First-principles data

When the point defect Co_{Ge} in rutile GeO2 (charge 0, spin 1/2, about D2h symmetry, nucleus: O with 1 Co at 1.87 Å and 2 Ge at 1.89 Å, 1.87 Å from the atom with the most spin, mean of 2 alike) is calculated with hybrid DFT (HSE06), the ¹⁷O HFC principal value Aii (lowest in magnitude) is 3.58 MHz, the principal component of A(¹⁷O) with the second-largest magnitude is 14.0 MHz, the ¹⁷O HFC principal value Aii (greatest in magnitude) is -23.3 MHz and the core spin-polarisation contribution to A_iso(¹⁷O) is 3.41 MHz.

We ran hybrid DFT (HSE06) on C on O's site next to Mg on Ga's site in β-Ga2O3 (C2/m) (charge 0, spin 1/2, on the O site with 3 Ga at a mean 1.91 Å and the Ga site with 6 O at a mean 2.00 Å, about C1 symmetry, nucleus: O with 3 Ga at 1.82 to 2.00 Å, 2.74 Å from the atom with the most spin) and found that its ¹⁷O HFC principal value Aii (lowest in magnitude) is -17.3 MHz, its principal component of A(¹⁷O) with the second-largest magnitude is -17.7 MHz, its ¹⁷O HFC principal value Aii (greatest in magnitude) is -31.0 MHz and its core spin-polarisation contribution to A_iso(¹⁷O) is 3.16 MHz.

When a N_{O}-Al_{Si} pair in zircon-type ZrSiO4 (charge +3, spin 1/2, about C1 symmetry, nucleus: O with 1 Si at 1.63 Å and 2 Zr at 2.16 to 2.23 Å, 3.17 Å from the atom with the most spin) is calculated with hybrid DFT (HSE06), the ¹⁷O HFC principal value Aii (lowest in magnitude) is -0.27 MHz, the principal component of A(¹⁷O) with the second-largest magnitude is -0.33 MHz, the ¹⁷O HFC principal value Aii (greatest in magnitude) is -3.19 MHz and the core spin-polarisation contribution to A_iso(¹⁷O) is 0.61 MHz.

We ran hybrid DFT (HSE06) on a F_{O}-C_{O} pair in α-Al2O3 (R-3c, rhombohedral) (charge +1, spin 1, about C1 symmetry, nucleus: O with 4 Al at 1.86 to 2.09 Å, 2.56 Å from the atom with the most spin) (remark: the ground state is unsure) and found that its ¹⁷O HFC principal value Aii (lowest in magnitude) is -12.7 MHz, its principal component of A(¹⁷O) with the second-largest magnitude is -13.3 MHz, its ¹⁷O HFC principal value Aii (greatest in magnitude) is -30.5 MHz and its core spin-polarisation contribution to A_iso(¹⁷O) is 4.51 MHz.

We ran hybrid DFT (HSE06) on the point defect Ag_{Ti} in antiferrodistortive SrTiO3 (charge -2, spin 1/2, about Ci symmetry, nucleus: O with 2 Ti at 1.88 to 2.01 Å and 2 Sr at 2.57 to 2.65 Å, 5.9 Å from the atom with the most spin, mean of 2 alike) (remark: some of the distortion may be the host's own) and found that its ¹⁷O HFC principal value Aii (lowest in magnitude) is -1.76 MHz, its principal component of A(¹⁷O) with the second-largest magnitude is -1.82 MHz, its ¹⁷O HFC principal value Aii (greatest in magnitude) is -3.68 MHz and its core spin-polarisation contribution to A_iso(¹⁷O) is 0.43 MHz.

When Ti on Hf's site next to Zr on Hf's site in monoclinic HfO2 (P21/c) (charge -2, spin 1, about C1 symmetry, nucleus: O with 3 Hf at 2.10 to 2.19 Å and 1 Ti at 2.25 Å, 2.25 Å from the atom with the most spin) is calculated with hybrid DFT (HSE06), the ¹⁷O HFC principal value Aii (lowest in magnitude) is 0.18 MHz, the principal component of A(¹⁷O) with the second-largest magnitude is 2.28 MHz, the ¹⁷O HFC principal value Aii (greatest in magnitude) is 3.38 MHz and the core spin-polarisation contribution to A_iso(¹⁷O) is 0.45 MHz.

When a N_{O}-Ga_{Zn} pair in O1 Zn1 (charge +1, spin 1/2, about Cs symmetry, nucleus: O with 4 Zn at 1.97 to 1.99 Å, 3.13 Å from the atom with the most spin, mean of 2 alike) is calculated with hybrid DFT (HSE06), the ¹⁷O HFC principal value Aii (lowest in magnitude) is -2.41 MHz, the principal component of A(¹⁷O) with the second-largest magnitude is -2.47 MHz, the ¹⁷O HFC principal value Aii (greatest in magnitude) is -22.1 MHz and the core spin-polarisation contribution to A_iso(¹⁷O) is 5.49 MHz.

When a La_{Zr}-Al_{Zr} pair in ordered Hf0.5Zr0.5O2 (Pc, monoclinic) (polar orthorhombic phase, Hf and Zr in alternate (001) planes, charge -1, spin 1/2, about C1 symmetry, nucleus: O with 1 O at 2.09 Å, 2 Hf at 2.14 to 2.21 Å and 1 Zr at 2.15 Å, with the most spin) is calculated with hybrid DFT (HSE06) (remark: this charge is never the stable one), the ¹⁷O HFC principal value Aii (lowest in magnitude) is -2.84 MHz, the principal component of A(¹⁷O) with the second-largest magnitude is -3.37 MHz, the ¹⁷O HFC principal value Aii (greatest in magnitude) is -249 MHz and the core spin-polarisation contribution to A_iso(¹⁷O) is 70.2 MHz.

When a Ge_{La}-F_{O} pair in A-type La2O3 (charge -1, spin 1/2, on the O site with 4 La at a mean 2.39 Å, about C1 symmetry, nucleus: O with 5 La at 2.39 to 2.85 Å, 3.44 Å from the atom with the most spin) is calculated with hybrid DFT (HSE06) (remark: this charge is never the stable one), the ¹⁷O HFC principal value Aii (lowest in magnitude) is -6.91 MHz, the principal component of A(¹⁷O) with the second-largest magnitude is -7.00 MHz, the ¹⁷O HFC principal value Aii (greatest in magnitude) is -13.6 MHz and the core spin-polarisation contribution to A_iso(¹⁷O) is 1.77 MHz.

We ran hybrid DFT (HSE06) on Sn on Si's site next to interstitial Cu in alpha-quartz SiO2 (P3221) (charge 0, spin 1/2, about C1 symmetry, nucleus: O with 1 Si at 1.61 Å, 1 Cu at 2.05 Å and 1 Sn at 2.11 Å, 2.11 Å from the atom with the most spin) (remark: this charge is never the stable one) and found that its ¹⁷O HFC principal value Aii (lowest in magnitude) is -110 MHz, its principal component of A(¹⁷O) with the second-largest magnitude is -111 MHz, its ¹⁷O HFC principal value Aii (greatest in magnitude) is -185 MHz and its core spin-polarisation contribution to A_iso(¹⁷O) is 18.9 MHz.

When a F_{O}-F_{O} pair in Mg1 O1 (charge +1, spin 1/2, about D2h symmetry, nucleus: O with 6 Mg at 2.09 to 2.14 Å, 2.09 Å from the atom with the most spin, mean of 4 alike) is calculated with hybrid DFT (HSE06) (remark: this charge is never the stable one), the ¹⁷O HFC principal value Aii (lowest in magnitude) is -78.5 MHz, the principal component of A(¹⁷O) with the second-largest magnitude is -78.9 MHz, the ¹⁷O HFC principal value Aii (greatest in magnitude) is -87.2 MHz and the core spin-polarisation contribution to A_iso(¹⁷O) is 0.44 MHz.

We ran hybrid DFT (HSE06) on Nb on Zr's site in monoclinic ZrO2 (P21/c) (charge 0, spin 1/2, about C1 symmetry, nucleus: O with 1 Nb at 2.13 Å and 3 Zr at 2.16 to 2.27 Å, 2.13 Å from the atom with the most spin) and found that its ¹⁷O HFC principal value Aii (lowest in magnitude) is 3.65 MHz, its principal component of A(¹⁷O) with the second-largest magnitude is -4.60 MHz, its ¹⁷O HFC principal value Aii (greatest in magnitude) is 5.09 MHz and its core spin-polarisation contribution to A_iso(¹⁷O) is 0.78 MHz.

When a H_{i}-H_{i} pair in C-type Y2O3 (charge +1, spin 1/2, about C1 symmetry, nucleus: O with 4 Y at 2.26 to 2.33 Å and 1 H at 2.33 Å, 2.33 Å from the atom with the most spin) is calculated with hybrid DFT (HSE06) (remark: this charge is never the stable one), the ¹⁷O HFC principal value Aii (lowest in magnitude) is -8.49 MHz, the principal component of A(¹⁷O) with the second-largest magnitude is -8.67 MHz, the ¹⁷O HFC principal value Aii (greatest in magnitude) is -58.0 MHz and the core spin-polarisation contribution to A_iso(¹⁷O) is 14.0 MHz.

We ran hybrid DFT (HSE06) on the point defect Ag_{In} in c-In2O3 (charge +1, spin 1/2, on the In site with 6 O at a mean 2.18 Å, about Ci symmetry, nucleus: O with 3 In at 2.14 to 2.20 Å and 1 Ag at 2.24 Å, 2.24 Å from the atom with the most spin, mean of 2 alike) and found that its ¹⁷O HFC principal value Aii (lowest in magnitude) is -14.8 MHz, its principal component of A(¹⁷O) with the second-largest magnitude is -15.0 MHz, its ¹⁷O HFC principal value Aii (greatest in magnitude) is -140 MHz and its core spin-polarisation contribution to A_iso(¹⁷O) is 36.4 MHz.